First-principles data

| compound | space group | case | method | remark | result |
|---|---|---|---|---|---|
| elemental silicon | P2<sub>1</sub>/m | He<sub>i</sub>[0], supercell of 36 atoms | hybrid DFT (HSE06) | - | largest shift of a host atom 0.018 Å |
| 6H-barium ruthenium trioxide | - | Mn<sub>Ru</sub> (site 2 of 2), 1-in-6 replacement | DFT (PBEsol) | doubtful: the cells may be in different spin or electronic states, so their differences needn't come from the stated change | density of states within about 0.4 eV of the Fermi level 0.492 states/eV per atom |
| AlGa<sub>2</sub>Rh<sub>4</sub>Y | R-3m | v<sub>Rh</sub>[0] (11-fold site), 32-atom simulation cell, with respect to the elemental phases | hybrid DFT (HSE06) | doubtful: it includes the strain energy of another functional's geometry | formation energy 1.5 eV |
| Ba2AgCu3As4 | P-4m2 | neutral As-on-Cu antisite (5-fold site), 30-atom cell | vdW-DF2 | - | density of states within about 0.4 eV of the Fermi level 0.341 states/eV per atom |
| B<sub>3</sub>P<sub>2</sub>As (11-20) | P3m1 | thickness t = 6.5 Å | hybrid DFT (HSE06) | - | computed band gap 1.4 eV |
| monoclinic distrontium silicate | - | Rh<sub>Sr</sub> (17-fold site), 1-in-8 replacement | TPSS | - | computed gap between filled and empty levels 0.682 eV |
| TiZr<sub>2</sub>SiO<sub>8</sub> | Cmm2 | Hf<sub>Zr</sub> (site 1 of 2), 1-in-8 replacement | TM | - | computed widest gap near the Fermi level 2.369 eV; computed gap between filled and empty levels 2.369 eV |
| GdAl2Si2 | P-3m1 | (11-20) surface, 4.2 Å film | DFT (PBEsol) | - | work function 4.0 eV |
| Ge2Si | Cm | - | DFT (r2SCAN) | - | lattice constant a 20.43 Å; lattice constant b 3.939 Å; lattice constant c 6.499 Å |
| PbSnMnZr<sub>6</sub> | P-6 | - | HISS | - | computed band gap 0.0 eV |
| RhTi<sub>2</sub>C (11-20) | R-3m | thickness t = 4.4 Å | HSE12 | - | work function 3.5 eV |
| Na<sub>5</sub>HCl<sub>4</sub> | C2/m | - | DFT (r2SCAN) | - | mean distance from Cl to its 6 nearest neighbours 2.773 Å |
| SrMg8Zn4 | C2/m | neutral Mg interstitial, 26-atom cell | DFT (r2SCAN) | - | largest shift of a host atom 2.416 Å |
| MnNi3 | P63/mmc | Cd substituting for Mn, 1 in 6 | HSE03 | doubtful: the cells may be in different spin or electronic states, so their differences needn't come from the stated change | density of states within about 0.4 eV of the Fermi level 0.349 states/eV per atom; spin polarisation near the Fermi level -39.76 %; net spin moment of the cell 34.1 μB; largest spin moment on one atom 4.035 μB |
| ilmenite nickel titanium oxide | - | Mo<sub>Ti</sub>, 1-in-8 replacement | evGW@r2SCAN | not the ground state; doubtful | computed widest gap near the Fermi level 1.724 eV; computed gap between filled and empty levels 1.704 eV |
| Sc4InAlN6 | P2/m | neutral O interstitial, 24-atom cell | hybrid DFT (HSE06) | - | computed widest gap near the Fermi level 2.009 eV; computed gap between filled and empty levels 2.009 eV |